{"compound": "CaPtGe2Si", "space_group": "I4mm", "method": "r²SCAN", "mean Ca Bader volume [Å3]": 13.8, "mean Pt Bader volume [Å3]": 26.2, "mean Ge Bader volume [Å3]": 18.6, "mean Si Bader volume [Å3]": 17.6}
{"compound": "Y2AgGa8", "space_group": "P4/mmm", "method": "r²SCAN", "modulus of elasticity in shear [GPa]": 33.4, "Young's modulus [GPa]": 86.9, "lateral contraction ratio ν": 0.30, "density [g/cm³]": 6.62, "K [GPa]": 72.8, "elastic anisotropy index Aᵁ": 0.20}
{"compound": "Cs2BaInBi2", "space_group": "Pmc21", "method": "r2SCAN+rVV10", "mean Cs Bader volume [Å3]": 39.9, "mean Ba Bader volume [Å3]": 31.1, "mean In Bader volume [Å3]": 33.4, "mean Bi Bader volume [Å3]": 53.5}
{"compound": "Sc3MgZn", "space_group": "Cmcm", "method": "r²SCAN", "magnetization [T]": 0.13, "Fermi-level spin polarization [%]": -32}
{"compound": "NaZnSbSe3", "space_group": "P21/m", "method": "r2SCAN+rVV10", "electric field gradient (EFG) Vzz at sodium nuclei [×10²¹ V/m²]": 0.22, "electric field gradient asymmetry η at the sodium nucleus": 0.73, "magnitude of the Na quadrupole coupling constant [MHz]": 0.563, "maximum sodium nuclear quadrupole resonance (NQR) frequency [MHz]": 0.306, "electric field gradient (EFG) Vzz at zinc nuclei [×10²¹ V/m²]": 0.95, "electric field gradient asymmetry η at the zinc nucleus": 0.36}
{"compound": "Ti2NbAl5", "space_group": "I4/mmm", "method": "r²SCAN", "imaginary part of the interband dielectric function at 3 eV": 15, "imaginary part of the interband dielectric function at 5 eV": 12}
{"compound": "Dy4CoCd", "space_group": "F-43m", "method": "r²SCAN", "remark": "metallic, and in good metals electrons carry most of the heat", "K/G": 2.27, "longitudinal elastic wave velocity (vl) [km/s]": 3.25, "transverse speed of sound [km/s]": 1.71, "average sound velocity [km/s]": 1.91, "Debye characteristic temperature [K]": 195, "minimal lattice thermal conductivity (k_min) [W/m-K]": 0.44}
{"compound": "FeNi5Pt2", "space_group": "Pbam", "method": "r²SCAN", "(ρλ)_max (worst transport axis) [×10⁻¹⁶ Ω m²]": 11.0, "spin polarization of the current [%]": 70}